Calculated properties

| formula | space group | system | experiment | functional | remark | result |
|---|---|---|---|---|---|---|
| NiTaO4 | I4_1md, tetragonal | - | - | r2SCAN+U | - | largest atomic moment 1.17 μB; magnetisation 0.18 T; lead of parallel spins over the best other order 38 meV per magnetic atom |
| Sc4SbTe3 | P6_3/mmc, hexagonal | (10-12) facet | - | DFT-r2SCAN | - | work function 3.38 eV |
| PbTi2O6 | Pbcn | - | - | DFT-HSE06 | - | calculated band gap 3.29 eV |
| Ca3MgPt8 | R3m | - | - | DFT-r2SCAN | - | energy of formation -0.91 eV/atom |
| Rh5Ge3 | Pbam | - | - | DFT-r2SCAN | - | net moment 0.00 μB/atom |
| CuHg24Cd7Se32 | Cm, monoclinic | - | - | r2SCAN+rVV10 | - | volume 28.5 Å³/atom |
| D8₈ Mn5Si3 | - | - | formation enthalpy -230.1 kJ/mol | r2SCAN+rVV10 | - | energy of formation -0.40 eV/atom |
| Tl5Pb | Cmmm | (001) surface | - | DFT-r2SCAN | - | surface energy 0.37 J/m2 |
| Ba2NiZn | R3m | - | - | r2SCAN+rVV10 | - | bulk modulus 18 GPa |
| Li3FeCr2O6 | C2/m, monoclinic | - | - | r2SCAN+U | - | energy of formation -2.25 eV/atom |
| AlTaO4 | P2/c | - | - | DFT-HSE06 | - | calculated least direct gap 5.54 eV; calculated band gap with spin-orbit coupling 5.28 eV |
| Li4Ni3Ti5O16 | P1, triclinic | - | - | r2SCAN+U+rVV10 | the magnetic order is undecided | net moment 0.07 μB/atom |